## La$_4$Co$_2$Zn$_2$Cd (P2/m)
r2SCAN results
mean distance from Zn to its 2 nearest neighbours: 2.870 Å
mean distance from Cd to its 2 nearest neighbours: 3.067 Å

## La$_2$Zn$_3$Ga$_2$ (C2/m)
r2SCAN results
mean distance from Zn to its 2 nearest neighbours: 2.567 Å

## Li$_8$ZnCdN$_4$ (P2/m)
PBEsol results
mean distance from Zn to its 2 nearest neighbours: 1.849 Å
mean distance from Cd to its 2 nearest neighbours: 2.043 Å